Q: What does r2SCAN ΔSCF give for B on Si's site next to Hf on Si's site in α-quartz SiO2 [P3221] (charge -1, atom: B with 4 O at 1.46 to 1.49 Å, part of the defect) (remark: such values missed their lab check, which had only other elements)?
A: The core-level B 1s binding-energy shift (relative to B on Si's site at charge -1) is -0.39 eV, the initial-state part of the B 1s shift (relative to B on Si's site at charge -1) is -0.23 eV and the final-state (screening) part of the B 1s shift (relative to B on Si's site at charge -1) is -0.16 eV.

Task: estimate the r2SCAN ΔSCF result for the point defect B_i in 4H-SiC (4H polytype, charge +1, atom: B with 3 C at 1.74 Å and 6 Si at 2.21 to 2.27 Å, part of the defect) (remark: such values missed their lab check, which had only other elements).
Answer: core-level B 1s binding-energy shift (relative to B on Si's site at charge -1) 1.59 eV, initial-state part of the B 1s shift (relative to B on Si's site at charge -1) 1.84 eV and final-state (screening) part of the B 1s shift (relative to B on Si's site at charge -1) -0.25 eV

Q: What does r2SCAN ΔSCF give for the point defect Vac_B in h-BN (at the measured lattice, charge -3, atom: B with 3 N at 1.39 to 1.48 Å, 3.4 Å from the defect) (remark: such values missed their lab check, which had only other elements)?
A: The core-level B 1s binding-energy shift (relative to the perfect crystal) is -2.87 eV, the initial-state part of the B 1s shift (relative to the perfect crystal) is -2.82 eV and the final-state (screening) part of the B 1s shift (relative to the perfect crystal) is -0.05 eV.

Q: What does PBEsol ΔSCF on r2SCAN geometries give for B_Si-Li_i in Si-I (charge 0, atom: B with 4 Si at 2.09 to 2.13 Å and 1 Li at 2.20 Å, part of the defect) (remark: such values missed their lab check, which had only other elements; one k-point can split like atoms by about 0.3 eV)?
A: The core-level B 1s binding-energy shift (relative to B on Si's site at charge -1) is 0.61 eV.